DFT results

According to r2SCAN meta-GGA, InZn<sub>2</sub>MgNaS<sub>5</sub> (No. 11) has an E<sub>form</sub> of -1.14 eV per atom. According to r2SCAN meta-GGA, Au<sub>2</sub>Ti<sub>3</sub>N<sub>2</sub> (No. 166) has an E<sub>form</sub> of -1.24 eV per atom. According to r2SCAN+rVV10, Mo<sub>7</sub>MnCa<sub>2</sub>Sr<sub>5</sub>NaO<sub>32</sub> (No. 81) has an E<sub>form</sub> of -2.63 eV per atom. At the r2SCAN meta-GGA level, SnRh (No. 191) shows an E<sub>form</sub> of -0.47 eV per atom. At the r2SCAN meta-GGA level, Ir<sub>2</sub>Ru (No. 194) shows an E<sub>form</sub> of -0.01 eV per atom. At the r2SCAN+rVV10 level, NbCsTe<sub>3</sub> (No. 20) shows an E<sub>form</sub> of -0.80 eV per atom. According to r2SCAN+rVV10, Bi<sub>3</sub>Sb<sub>2</sub>Br<sub>2</sub>F<sub>13</sub> (No. 9) has an E<sub>form</sub> of -2.34 eV per atom. At the MS2 level, Nb5Ge3 (I4/mcm) shows an E<sub>form</sub> of -0.59 eV per atom. According to r2SCAN+rVV10, LaGeSe<sub>3</sub> (No. 14) has an E<sub>form</sub> of -1.27 eV per atom. At the r2SCAN meta-GGA level, ZrPaSrNaO<sub>6</sub> (No. 2) shows an E<sub>form</sub> of -3.43 eV per atom. According to r2SCAN+rVV10, ordered Cd<sub>0.5</sub>Zn<sub>0.5</sub>SnAs<sub>2</sub> (No. 82) has an E<sub>form</sub> of -0.21 eV per atom. According to HSE06 hybrid DFT, tungsten(VI) oxide (No. 122) has an E<sub>form</sub> of -2.10 eV per atom. When WO3 (P21/c) is measured, the formation enthalpy is -201.45 kcal/mol, or -2.1839 eV/atom (298 K, yellow form). According to r2SCAN meta-GGA, BiSn<sub>4</sub>Ga (No. 164) has an E<sub>form</sub> of 0.01 eV per atom. At the r2SCAN meta-GGA level, Pt<sub>18</sub>Ti<sub>4</sub>Sc<sub>5</sub> (No. 216) shows an E<sub>form</sub> of -0.97 eV per atom. According to r2SCAN meta-GGA, ordered Ca<sub>2</sub>Ge<sub>0.5</sub>Si<sub>0.5</sub> (No. 26) has an E<sub>form</sub> of -0.63 eV per atom. At the r2SCAN meta-GGA level, MoRu5Al7 (P4/nmm) shows an E<sub>form</sub> of -0.66 eV per atom. At the r2SCAN+rVV10 level, MoScB<sub>4</sub> (No. 55) shows an E<sub>form</sub> of -0.67 eV per atom. According to r2SCAN meta-GGA, Mn<sub>2</sub>SbTe (No. 122) has an E<sub>form</sub> of -0.21 eV per atom. According to r2SCANh, Pt<sub>35</sub>HgS<sub>36</sub> (No. 47) has an E<sub>form</sub> of -0.60 eV per atom. At the HSE06 hybrid DFT level, Cd2Sn3O8 (P4332) shows an E<sub>form</sub> of -1.48 eV per atom. At the r2SCAN meta-GGA level, La<sub>2</sub>Ba<sub>3</sub>Si<sub>3</sub>O<sub>12</sub> (No. 230) shows an E<sub>form</sub> of -3.29 eV per atom. At the r2SCAN meta-GGA level, L10 IrTa shows an E<sub>form</sub> of -0.65 eV per atom. At the r2SCAN meta-GGA level, Ca<sub>3</sub>B<sub>2</sub>N<sub>4</sub> (No. 221) shows an E<sub>form</sub> of -1.33 eV per atom. Experimentally, Ca3B2N4 (phase not stated) has a formation enthalpy of -1062.1 kJ/mol (298 K, oxide melt solution calorimetry). According to r2SCAN meta-GGA, TcSc<sub>3</sub>Ba<sub>4</sub>O<sub>12</sub> (No. 229) has an E<sub>form</sub> of -3.09 eV per atom.